DFT results

DFT (PBEsol) gives YPdAl2 in Cmcm a lowest optical phonon at the zone centre (negative if imaginary) of 105.1 cm⁻¹, an electron-phonon coupling constant λ of 0.316 and an electrons' mean free path at 300 K of 6.922 nm.
mBEEF predicts that Mo3Rh2Pt in P3m1 has a formation energy of -0.02 eV/atom.
DFT-LDA predicts that zincblende cobalt mononitride (-1.5% [110] uniaxial strain) has a lowest optical phonon at the zone centre (negative if imaginary) of 661.8 cm⁻¹.
r2SCAN meta-GGA gives Sr2Au in Fm-3m (remark: without LO-TO splitting) a highest zone-center phonon frequency of 124 cm-1.
B1WC gives ordered In0.5Al0.5As0.75Sb0.25 in Cm a computed smallest direct gap of 1.095 eV.
HSE06 hybrid DFT gives BaBeSiO4 in Cm a volume of 13.7 Å³/atom.
HSE06 hybrid DFT gives Ba2CaB2Se4S2 in P-1 a highest zone-centre vibration of the computed cell of 842.2 cm⁻¹ and an energy of mixing from Ba2CaB2S6 and Ba2CaB2Se6 in the C2/m structure of 1.233 meV/atom.
r2SCAN meta-GGA gives Fr2CuAgO4 in Amm2 (+3% strain along the [100] axis, no transverse cell relaxation) a lowest optical phonon at the zone centre (negative if imaginary) of 40.20 cm⁻¹.
vdW-DF gives Sc2CS in R3m (+1% biaxial strain in the (0001) plane) an energy relative to the unstrained cell of 2.261 meV/atom and a mean in-plane stress, positive in tension of 2.679 GPa.
DFT-LDA gives YMgB4 in P6/mmm (1/1 SL) a density of states within about 0.4 eV of the Fermi level of 0.293 states/eV per atom, a Drude plasma energy (mean over directions) of 4.233 eV, a Drude plasma energy (in the basal plane) of 4.398 eV, a Drude plasma energy (along c) of 3.881 eV, a resistivity times mean free path, ρλ (mean over directions) of 13.83 10⁻¹⁶ Ω m² and a resistivity times mean free path, ρλ (in the basal plane) of 13.80 10⁻¹⁶ Ω m².
MACE-MPA-0 (machine-learned potential) predicts that AgLa2Y in P4mm has an elastic constant C44 of 22.90 GPa, a Poisson's ratio (Hill average) of 0.281, a longitudinal speed of sound in a polycrystal of 3.008 km/s, a transverse speed of sound in a polycrystal of 1.661 km/s and an elastic Debye temperature of 176.1 K.
rev-vdW-DF2 gives LuGa4N5 in I4/m (remark: doubtful: it includes the strain energy of another functional's geometry) a formation energy of -0.49 eV/atom.
r2SCAN meta-GGA predicts that KBiSSe in R3m has a lowest optical phonon at the zone centre (negative if imaginary) of 58.96 cm⁻¹, a mean lattice thermal conductivity at 300 K of 1.523 W/(m K), a lattice thermal conductivity across the c axis at 300 K of 1.764 W/(m K), a lattice thermal conductivity along the c axis at 300 K of 1.041 W/(m K) and a mean lattice thermal conductivity at 300 K with a single isotope of each element of 1.526 W/(m K).
DFT (PBEsol) gives MnW2Co3Pt3Ni3 in P-1 (remark: doubtful: it relaxed to a cell whose proportions differ from the given one's by over 8%) an energy of mixing from MnCoPtNi and WCoPtNi in the Pmmm structure of -61.93 meV/atom, a Poisson's ratio (Hill average) of 0.289, a longitudinal speed of sound in a polycrystal of 5.396 km/s, a transverse speed of sound in a polycrystal of 2.940 km/s and an elastic Debye temperature of 420.9 K.
r2SCAN meta-GGA gives CaAuZn2Ge in I4mm a resistivity from phonons at 300 K (in the basal plane) of 17.20 μΩ cm, a resistivity from phonons at 300 K (along c) of 8.632 μΩ cm, an electron-phonon coupling constant λ of 0.368 and an electrons' mean free path at 300 K of 11.42 nm.
r2SCAN+rVV10 gives SrCoIn2 in Cmcm a formation energy of -0.15 eV/atom.